DFT results

Within PBEsol, the (100) NiBi$_4$ surface [P4/nbm] (t$_{film}$ = 9.7 Å) is found to have a density of states within about 0.2 eV of the Fermi level of 0.566 states/eV per atom. MnCo$_2$Ga$_3$ [P4/mmm] was studied in HSEsol, where its theoretical band gap equals 0.0 eV. $\mathrm{Zr_{W}}$ in WC-type WN (sublattice concentration 1/18) was studied in r2SCAN, where its density of states within about 0.4 eV of the Fermi level equals 0.484 states/eV per atom. Within r2SCAN, $\mathrm{Mg_{In}}$ in Lu$_2$Ni$_2$In [P4/mbm] (sublattice concentration 1/6) is found to have a lattice constant a of 7.250 Å, a lattice constant c of 3.538 Å, a mean distance from the doped site to its 14 nearest neighbours of 3.177 Å and a change in volume per atom of 0.220 %. Hf$_4$MoPd [P4/mmm] was studied in PBEsol, where its volume equals 19 Å³ per atom. Within optPBE-vdW, Cs$_2$KRbTe$_2$Se$_4$ [Cm] is found to have a volume of 38 Å³ per atom. FePd2Ni5 [I4/mmm] was studied in MACE-MPA-0 (machine-learned potential) (remark: without LO-TO splitting), where its highest zone-center phonon frequency equals 245 cm⁻¹. Within WC, the (010) surface of Au3Sn2Bi [P21/m] (8.4 Å film) is found to have a work function of 4.1 eV. Within HSE06, the (001) CdHgTe$_2$ surface [Pnma] (t$_{film}$ = 12.1 Å) is found to have a theoretical smallest direct gap of 1.502 eV. Mo4CoGaSe8 [F-43m] was studied in r2SCAN, where its volume equals 20 Å³ per atom. Within HSE06, the (100) surface of Sc5GeTe4 [I4/m] (4.6 Å film) is found to have a density of states within about 0.2 eV of the Fermi level of 0.385 states/eV per atom. LiMnSb [P4/nmm] was studied in LDA+U, where its largest spin moment on one atom equals 4.373 μB. the (10$\bar{1}$0) MgCdZnS$_3$ surface [P6$_3$mc] (t$_{film}$ = 3.4 Å) was studied in HSE06, where its surface energy equals 0.5 J/m². the (11$\bar{2}$0) CaAu$_3$Zn$_3$ surface [P6$_3$/m] (t$_{film}$ = 8.3 Å) was studied in PBEsol, where its work function equals 4.1 eV. $\mathrm{Co_{Al}}$ in chalcopyrite AgAlSe$_2$ (25% Co substitution) was studied in PBEsol+SOC (remark: doubtful: the moment doesn't fit the electron count, so bands are partly filled on this k-mesh), where its net spin moment of the cell equals 2.857 μB, its largest spin moment on one atom equals 2.057 μB and its largest orbital moment on one atom, in size equals 0.158 μB. Within r2SCAN, neutral $\mathrm{Pd_{Rh}}$ in MgRh$_2$PdB [P4/mmm] (supercell size: 30 atoms) is found to have a mean outward shift of the defect site's first shell of neighbours of 0.029 Å and a largest shift of a host atom of 0.033 Å.